First-principles data

DD-RSH-CAM run on orthorhombic ZnGeN2 (Pna2_1, orthorhombic), hydrogen interstitial (H_i) finished: transition level above valence band (+1/-1) = 3.55 eV, transition level below conduction band (+1/-1) = 0.21 eV
DFT-HSE06 run on Zn2VN3 (Cmc21), C on N's site, site 4a at 0 0.35 0.85 finished: transition level above valence band (+3/+2) = 0.65 eV, transition level below conduction band (+3/+2) = 1.70 eV
r2SCAN with HSE06 band edges run on MgBa4Si2N6 (Fddd, orthorhombic), barium-site vacancy (V_Ba), site 16g at 0.12 0.12 0.47 (remark: further charges may be stable) finished: transition level above valence band (-1/-2) = 0.71 eV, transition level below conduction band (-1/-2) = 1.85 eV
DFT-r2SCAN run on monoclinic HfO2 (P2_1/c, monoclinic), sulfur–lithium defect pair (S_O–Li_i) (remark: some electrons of S_O–Li_i(0) may be the host's own; a level of S_O–Li_i may be missing) finished: transition level above valence band (+1/0) = 4.42 eV
r2SCAN with HSE06 band edges run on pyrite-type SiN2, oxygen substituting for nitrogen (O_N) finished: transition level above valence band (+1/0) = 1.73 eV, transition level below conduction band (+1/0) = 5.00 eV, transition level above valence band (0/-1) = 2.58 eV, transition level below conduction band (0/-1) = 4.15 eV
r2SCAN with HSE06 band edges run on Ba2Si3O8 (P2_1/c, monoclinic), aluminum substituting for silicon (Al_Si), site 4e at 0.47 0.68 0.31 finished: transition level above valence band (0/-1) = 1.25 eV, transition level below conduction band (0/-1) = 5.05 eV
DFT-HSE06 run on cubic antiperovskite Ca3PN, nitrogen-site vacancy (V_N) (remark: further charges may be stable; The perfect crystal gains by a distortion that a defect or a carrier set off in another calculation, so it is probably unstable at 0 K, and these numbers are for the undistorted form) finished: transition level above valence band (+2/+1) = 0.78 eV, transition level below conduction band (+2/+1) = 0.84 eV, transition level above valence band (+1/0) = 1.63 eV, transition level below conduction band (+1/0) = 0.00 eV
r2SCAN with HSE06 band edges run on ScY5N6 (C2/m, monoclinic), oxygen substituting for nitrogen (O_N), site 8j at 0.24 0.34 0.75 (remark: Its formation energy is below zero at every Fermi level, so either the crystal takes up this defect in bulk, or a competing phase that would limit it isn't listed) finished: transition level above valence band (+1/0) = 1.07 eV, transition level below conduction band (+1/0) = 0.00 eV
r2SCAN with HSE06 band edges run on 2H-GaP, manganese substituting for gallium (Mn_Ga) finished: transition level above valence band (0/-1) = 0.23 eV, transition level below conduction band (0/-1) = 1.94 eV; vs experiment: GaP (F-43m): defect level above the valence band 400 meV (for Mn, acceptor, Mn3+ (d4)), defect level above the valence band 388 meV (for Mn, acceptor)
r2SCAN with HSE06 band edges run on Al3GaN4 (Pm, monoclinic), hydrogen interstitial (H_i) finished: transition level above valence band (+1/-1) = 3.03 eV, transition level below conduction band (+1/-1) = 1.90 eV
r2SCAN with HSE06 band edges run on MgSr2TeO6 (C2/m, monoclinic), magnesium-site vacancy (V_Mg) finished: transition level above valence band (-1/-2) = 1.30 eV, transition level below conduction band (-1/-2) = 3.28 eV
r2SCAN with HSE06 band edges run on Hf7ZrO16 (P1), interstitial Hf finished: transition level above valence band (+4/+3) = 3.91 eV, transition level below conduction band (+4/+3) = 1.99 eV, transition level above valence band (+1/0) = 4.32 eV, transition level below conduction band (+1/0) = 1.59 eV